Simulation summary

When the NTa (10-10) surface (space group P-62m) (ε-phase structure, 18.0 Å slab, with a stepped cut in a cell of 2.91 × 10.40 Å, on one of the slab's two faces, for the Ta atom 0.42 Å below the outermost atom) is calculated with r²SCAN (remark: r2SCAN probably overstates the clean faces' magnetism; may depend on the slab's thickness), the QTAIM atomic charge is 2.38 e and the shortest tantalum-nitrogen distance is 1.968 Å.
We ran r2SCAN molecular dynamics on one impact of a neutral 15 eV Ar atom on Br-Si(100)(2×1) with one Si-Br bond on each dimer atom (normal incidence, aimed at a point 0.1 Å from the middle of the widest gap between the top atoms, trajectory passing 1.90 Å from a Si atom 1.2 Å below the top and 0.15 Å from a Si atom 2.5 Å below the top, slab at 0 K, depth measured down from the host's highest atom, negative above it) (remark: the total energy wasn't well conserved; one trajectory, not a mean) and found that its kinetic energy of the target slab 163.8 fs into the simulation is 2.81 eV, its kinetic energy of the target slab 370.8 fs into the simulation is 3.55 eV and its kinetic energy of the target slab 577.5 fs into the simulation is 4.69 eV.